HISS run on monoclinic ZrO2 (space group P21/c), Cr on Zr's site, net spin 2 μB at charge 0 and 3 μB at charge -1 (remark: such values missed their lab check) finished: classical (Franck-Condon) emission energy for radiative electron capture at charge 0 = 3.03 eV, vertical optical ionization energy, electron to the conduction band, initial charge state -1 = 5.66 eV
PBEsol ΔSCF on r2SCAN+rVV10 geometries run on hydroxyl-terminated α-Al2O3(0001) at a bridging OH coverage of 15.3 nm⁻², C atom (in C8H10O2Ru; bonded to 3 H and C; one of 2 alike) of the adsorbed product of the step Ru(dmbd)(CO)3 → Ru(dmbd)(CO)2* + CO (dmbd = 2,3-dimethylbutadiene), θ = 0.73 nm⁻² (remark: not checked against measurements; the product may have lower forms) finished: core-level C 1s binding-energy shift (relative to C bonded to 3 H and C in gaseous Ru(dmbd)(CO)3) = -1.10 eV
transition-state theory on optB88-vdW//r2SCAN+rVV10 run on clean (111) facet of Cu, reaction [C5H7O2]* + HfCp(NMe2)3 → NMe2* + [C5H7O2]Hf(C5H5)(NMe2)2* (HfCp(NMe2)3 = (cyclopentadienyl)tris(dimethylamido)hafnium) at a full inhibitor layer of acetylacetone (enol) (bound by Hacac → C5H7O2* + ½ H2; 2.7 per nm²), surface cell area 1.48 nm², p = 10 Pa (remark: not checked against measurements; a product has no bond to the surface, and might desorb; an unconfirmed saddle; with estimated vibrations) finished: lg(r_net / s⁻¹) per site, competing pathways excluded, T = 150 °C = -9.8, lg(r_net / s⁻¹) per site, competing pathways excluded, T = 250 °C = -8.4, lg(r_net / s⁻¹) per site, competing pathways excluded, T = 350 °C = -7.5
harmonic transition-state theory on rev-vdW-DF2 run on Rh(c-CCHCHCHCH)(CH2CHCHCH2)* → Rh(CH2CHCHCH2)* + c-CCHCHCHCH* on Rh(111) (remark: this method missed its lab check on barriers) finished: log10 k_f(200 °C) in s⁻¹ = 3.4, log10 k_f(300 °C) in s⁻¹ = 5.0, log10 k_f(400 °C) in s⁻¹ = 6.2, lg(k_rev/s⁻¹) at 300 °C, site-normalised, unit coverages = 12.7
HSE06-D3(BJ)//r2SCAN+rVV10 run on amorphous Si3N4 with 4.3 NH2 and 4.3 NH per nm², reaction C4H7O2* + H* → nPrCOOH at a full inhibitor layer of butanoic acid (bound by nPrCOOH + NH2* → C4H7O2* + NH3; 4.3 per nm²), 1.16 nm² cell (remark: r2SCAN+rVV10 missed its lab check on layers' densities and losses; its edge-sharing tetrahedra may be unusually reactive; one patch of a glass that a learned potential made; the slab has a lower form) finished: energy of reaction to the adsorbed products = 2.56 eV, energy change of reaction, with the gaseous product released from the surface = 4.35 eV, desorption energy E_des of the gas-phase product = 1.79 eV
transition-state theory on rev-vdW-DF2//r2SCAN+rVV10 (no better than guessing on published processes) run on bare Cu(111) versus methylated amorphous SiO2 (a model of SiOCH), with 2.8 Si-CH3 and 1.4 OH per nm², initial uptake of TaCl5 after the inhibitor butanethiol (100 Pa; a layer with a one-molecule gap in each cell wherever it stays), precursor at 10 Pa (remark: this method missed its lab check on sticking probabilities; first steps on ideal surfaces, not a film's selectivity; one patch of a glass that a learned potential made; the limits are for a further step that takes 1 s or no time; the slab may have a lower form; this approach missed its lab check on selectivity) finished: lower bound on the uptake rate on Cu(111) relative to that on SiOCH at 250 °C, as log10 = -20.4, maximum log10 ratio of uptake rates, Cu(111) over SiOCH, at 250 °C (upper bound) = -8.8
B2GP-PLYP-D3(BJ)//ωB97X-D3(BJ) run on gaseous GeEt⁻, triplet, anion of: ethylgermanium (remark: the singlet is spin-contaminated, so the true gap is probably about twice this) finished: relative electronic energy of the singlet (triplet = 0) = 0.22 eV
LDA run on bilayer α-In2Se3 (tetrahedral sides facing away from each other) sliding from AbBcA BaCcB to AbBcA CbAaC stacking, under -2% biaxial strain, stacking listed bottom to top, anions in uppercase (remark: the same calculation in r2SCAN+rVV10 missed its lab check; a layer's own planes slip at some shifts, so it may keep its form only by symmetry) finished: FK-model width of a shear domain boundary = 3.39 nm
r2SCAN+rVV10//rev-vdW-DF2 run on dissociation of adsorbed cyclo[C(CH(CH3)2)CH2CH2CH(CH3)CHCH] into cyclo[C(CH(CH3)2)CH2CH2C(CH3)CHCH]* and H* on Ru(10-15) (remark: not checked against measurements) finished: reaction energy with each species adsorbed separately = -0.59 eV
harmonic transition-state theory on RPBE//rev-vdW-DF2 run on formation of Al(CH3CH(CH2)CH3)3Cl* and Ti(CH3)Cl2* from Al(CH3CH(CH2)CH3)3* and Ti(CH3)Cl3* on the Al termination of γ-TiAl(110) (remark: the saddle is only one stage's, and another may be higher; DFT didn't follow the whole path) finished: log10 of the forward rate constant in site⁻¹ s⁻¹ at 200 °C and unit coverages = 12.8, log10 of the forward rate constant in site⁻¹ s⁻¹ at 300 °C and unit coverages = 13.1, log10 of the forward rate constant in site⁻¹ s⁻¹ at 400 °C and unit coverages = 13.1
RPBE ΔSCF on r2SCAN+rVV10 geometries run on pristine NiAl(110), C atom (bonded to H and 2 C; one of 4 alike) of intact adsorbed benzotriazole, θ = 1.08 nm⁻² (remark: not checked against measurements) finished: core-level C 1s binding-energy shift (relative to C bonded to H and 2 C in gaseous benzotriazole, 1.38 and 1.40 Å from its heavy neighbours, after adding the adsorbate-free surface's work function) = -1.38 eV
optB88-vdW//rev-vdW-DF2 run on Al(CH3)2ClI* + Cu* -> Al(CH3)ClI* + Cu(CH3)* step on the Al-terminated θ-CuAl2(001) slab (remark: this method puts whole depositions too far uphill; the surface itself rearranges) finished: reaction energy with each species adsorbed separately = -0.05 eV